rutile-type SiO₂ by r2SCAN+D3(BJ) => energy of formation -2.94 eV per atom [lab value: formation enthalpy = -874.4 kJ/mol, or -3.0207 eV/atom (stishovite, 298 K)]
BaPbZr₂O₆ in Pmm2 by PBEsol => energy of formation -2.96 eV per atom
ZnSnN₂ in P4̄m2 by PBE+D3 => energy of formation 0.01 eV per atom
SiGa in P63/mmc by LDA => energy of formation 0.30 eV per atom
ordered Ge₀.₇₅Si₀.₂₅ in P3m1 by LDA => energy of formation 0.02 eV per atom
AuAgCu₂In₂ in P6̄m2 by PBEsol => energy of formation 0.08 eV per atom
AuPdSnBi in P3m1 by PBE => energy of formation -0.20 eV per atom
MgLa₂Co₄Ge₄ in Cmcm by PBE => energy of formation -0.56 eV per atom